[HSE06 on r2SCAN geometries] InGaZnO4 quenched into the amorphous state at 3 K ps⁻¹, In atom (bonded to 6 O; 3.57 Å from the defect) at an O vacancy (charge 0; the missing O was bonded to 2 In and 1 Ga; nearest metals Ga at 1.6 Å, In at 1.8 Å, In at 2.4 Å, Ga at 3.3 Å and Zn at 3.4 Å) (remark: such values missed their lab check, which had only other elements; a learned potential made the glass): quadrupole coupling C_Q of ¹¹⁵In = 208 MHz
[optB88-vdW//r2SCAN+rVV10] amorphous HfO2 with 6.7 OH per nm², reaction O-[C3H9Si]* + HfCpCl3 → O-Hf(C5H5)Cl2* + [C3H9Si]Cl (HfCpCl3 = trichloro(cyclopentadienyl)hafnium) at a full inhibitor layer of (dimethylamino)trimethylsilane (bound by SiMe3(NMe2) + H* → SiC3H9* + C2H7N; 2.5 per nm²), less one molecule per cell,, 1.19 nm² cell (remark: not checked against measurements; one patch of a glass that a learned potential made): transition-state energy (relative to the separated reactants) = 0.82 eV, activation barrier (from the adsorbed state) = 2.15 eV, reaction energy (from the separated reactants to the adsorbed products) = -0.59 eV, reaction energy (from the separated reactants to the separated products) = -0.21 eV
[HSE06 hybrid DFT] low quartz (SiO2), N on the O site paired with Mg on the Si site, charge +2, spin 1/2, about C1 symmetry, nucleus: Mg with 4 O at 1.82 to 2.14 Å, part of the defect, 2.88 Å from the atom with the most spin (remark: the isotropic part lacks core polarization): principal ²⁵Mg hyperfine value (smallest in size) = -2.34 MHz, principal ²⁵Mg hyperfine value (middle in size) = -2.51 MHz, principal ²⁵Mg hyperfine value (largest in size) = -3.34 MHz
[r2SCAN+rVV10//PBE0-D3(BJ)] gas-phase reaction CH2C(NH2)NH2 → CHCNH2 + NH3 (remark: not checked against measurements): reaction enthalpy at 298 K = 180.0 kJ/mol